Simulation summary

27R-SiC (R3m), +1.2% uniaxial strain along [1-100] by Tersoff (force field) → elastic strain energy 2.248 meV per atom, uniaxial stress σ (positive in tension) 5.931 GPa
WCrS2Se2 (P3m1), -3% biaxial strain in the (0001) plane by PET-MAD-S 1.6+D3(BJ) (machine-learned potential) → elastic strain energy 26.73 meV per atom, half-trace of the in-plane stress tensor (compression negative) -8.028 GPa
orthorhombic ordered Cd0.2Hg0.4Zn0.4Te (Imm2, #44), +0.75% uniaxial deformation along [100] by PET-OMAD-S+D3(BJ) (machine-learned potential) → elastic strain energy 0.220 meV per atom, uniaxial stress σ (positive in tension) 0.309 GPa
tetragonal NiAuMg2 (P4/mmm, #123), +0.5% equibiaxial strain in (110) by PET-OMAD-S (machine-learned potential) (remark: doubtful: it relaxed to a cell whose proportions differ from the given one's by over 8%) → elastic strain energy 0.165 meV per atom, half-trace of the in-plane stress tensor (compression negative) 0.343 GPa
trigonal ordered Ga0.5Al0.5Se0.5S0.5 (P3m1, #156), +1.2% equibiaxial strain in (0001) by r2SCAN+D3(BJ) → elastic strain energy 2.703 meV per atom, half-trace of the in-plane stress tensor (compression negative) 1.580 GPa
monoclinic ordered Ba1.5Sr0.5OI2 (Cm, #8), -3.6% uniaxial deformation along [010] by PBE → elastic strain energy 6.102 meV per atom, uniaxial stress σ (positive in tension) -1.378 GPa
Si2CN4 (Aea2), +2.4% biaxial strain in the (001) plane by MACE-MPA-0 (machine-learned potential) → elastic strain energy 19.57 meV per atom, half-trace of the in-plane stress tensor (compression negative) 9.267 GPa
hexagonal AuCuSn2 (P-6m2, #187), uniaxial [1-100] strain of -3%, laterally clamped by PET-OMat-S (machine-learned potential) → elastic strain energy 5.720 meV per atom, uniaxial stress σ (positive in tension) -3.036 GPa
trigonal ordered Cd0.75Zn0.25Se0.5Te0.5 (P3m1, #156), uniaxial [0001] strain of -4.5%, laterally clamped by SevenNet-0 (machine-learned potential) → elastic strain energy 13.41 meV per atom, uniaxial stress σ (positive in tension) -3.089 GPa
tetragonal NaLaTi2O6 (I-42m, #121), -1.5% uniaxial deformation along [001] by PBE → elastic strain energy 2.200 meV per atom, uniaxial stress σ (positive in tension) -4.123 GPa
monoclinic HfSSe (P2/m, #10), +3% equibiaxial strain in (100), other strain components zero by rev-vdW-DF2 → elastic strain energy 20.01 meV per atom, half-trace of the in-plane stress tensor (compression negative) 4.253 GPa
rhombohedral NaH6TeO6F (R3, #146), -2.4% uniaxial deformation along [0001] by PBE → elastic strain energy 1.043 meV per atom, uniaxial stress σ (positive in tension) -1.280 GPa
monoclinic SrAl4O7 (C2/c, #15), -2.4% uniaxial deformation along [100] by rigid-ion Morse (force field) → elastic strain energy 2.604 meV per atom, uniaxial stress σ (positive in tension) -2.832 GPa
Ba2LaTaO6 (R-3), +3% biaxial strain in the (0001) plane by PET-OMAD-S (machine-learned potential) → elastic strain energy 19.24 meV per atom, half-trace of the in-plane stress tensor (compression negative) 6.160 GPa
rhombohedral ordered GaAs0.2Sb0.8 (R3m, #160), +2% equibiaxial strain in (10-10), other strain components zero by PET-MAD-S 1.6 (machine-learned potential) → elastic strain energy 8.360 meV per atom, half-trace of the in-plane stress tensor (compression negative) 2.313 GPa
η-Hf3N2 (R-3m), +2% biaxial strain in the (0001) plane, other dimensions held by SevenNet-l3i5 (machine-learned potential) → elastic strain energy 17.10 meV per atom, half-trace of the in-plane stress tensor (compression negative) 9.338 GPa
TiZrS4 (P-3m1), +2.4% biaxial strain in the (0001) plane, other dimensions held by r2SCAN+D3(BJ) → elastic strain energy 12.12 meV per atom, half-trace of the in-plane stress tensor (compression negative) 3.862 GPa
monoclinic ordered W0.5Mo0.5S1.75Se0.25 (Cm, #8), +1% uniaxial deformation along [001] by PBE+D3(BJ) → elastic strain energy 1.090 meV per atom, uniaxial stress σ (positive in tension) 2.150 GPa
cubic SrTiO3 (Pm-3m, #221), -0.8% equibiaxial strain in (001) by PET-OMAD-S (machine-learned potential) → elastic strain energy 1.769 meV per atom, half-trace of the in-plane stress tensor (compression negative) -3.067 GPa
monoclinic ordered Ge2.5Si0.5N4 (Pm, #6), +2.4% [010]/[001] shear strain by CHGNet 0.3.0 (machine-learned potential) → elastic strain energy 0.644 meV per atom, shear stress component 0.704 GPa
CaHBO3 (P21/c), +2% biaxial strain in the (001) plane, other dimensions held by MACE-MPA-0 (machine-learned potential) → elastic strain energy 5.011 meV per atom, half-trace of the in-plane stress tensor (compression negative) 3.495 GPa
TiSnS4, freestanding sheet, ε_xx = +3%, other strain components zero, x ∥ shortest lattice vector by PBE → elastic strain energy 6.324 meV per atom, 2D uniaxial stress σ (positive in tension) 1.942 N/m
rhombohedral LiMg2Mn3O8 (R3m, #160), -2.4% equibiaxial strain in (0001) by CHGNet 0.3.0 (machine-learned potential) → elastic strain energy 6.760 meV per atom, half-trace of the in-plane stress tensor (compression negative) -4.528 GPa
hexagonal Mg2ZnO3 (P-6m2, #187), +1% equibiaxial strain in (0001) by PET-OMAD-S (machine-learned potential) → elastic strain energy 1.577 meV per atom, half-trace of the in-plane stress tensor (compression negative) 2.239 GPa